[r²SCAN+D3(BJ)] Mg2AuAs (Fm-3m, #225): calculated band gap = 0.0 eV
[HSE06] PdAgZnIn (F-43m): calculated band gap = 0.0 eV